First-principles data

crystal, symmetry, system, method, remark, result, observed
BiGaFe₃Mn₃, "P6̄m2, hexagonal", -, PET-OMat-S (machine-learned potential), -, min. optical phonon freq. at Γ (imag. as negative) 83.54 cm^-1, -
ordered AgCl₀.₈Br₀.₂, "I4/mmm, tetragonal", -, r2SCAN, -, electron effective mass 0.27 m0, -
ZrBaO₂, "R3m, rhombohedral", -3% uniaxial strain along [0001], rev-vdW-DF2, -, average volume per atom 20.3 Å³/atom, -
WNbS₃Te, "P3m1, trigonal", +1.6% biaxial strain in the (0001) plane, PBE+D3(BJ), -, density of states N(E) averaged over approximately EF ± 0.2 eV 0.477 states/eV per atom; E(ε) − E(0) 6.826 meV per atom; average in-plane stress (tensile positive) 3.550 GPa, -
Sc5Al2N7, R-3m, -, PET-OMAD-S+D3(BJ) (machine-learned potential), -, elastic stiffness constant C44 153.1 GPa, -
chalcopyrite BeSnAs2, I-42d, -, PET-OMAD-S+D3(BJ) (machine-learned potential), -, average volume per atom 21.2 Å³/atom, -
Hg₂CdMg₂Te₅, "I4̄m2, tetragonal", -, LDA, -, formation energy per atom -0.45 eV/atom, -
AlIn₆P₇, "I4̄m2, tetragonal", +3% biaxial strain in the (001) plane, LDA, -, electron effective mass 0.07 m0, -
W3TaSi5, Cm, -, r2SCAN+rVV10, doubtful: it includes the strain energy of another functional's geometry, formation energy per atom -0.24 eV/atom, -
thallium pyrovanadate, "P3̄m1, trigonal", -, PBE+U, -, total magnetic moment per atom 0.00 μB per atom, -
SiC, P63/mmc, -, r2SCAN+D3(BJ), -, formation energy per atom 0.44 eV/atom, "SiC (β, cubic, F-43m): formation enthalpy -65.3 kJ/mol (298 K)"
V₂Nb₃N₅, "R3̄m, rhombohedral", -, PET-OMat-S (machine-learned potential), -, elastic stiffness constant C44 159.8 GPa, -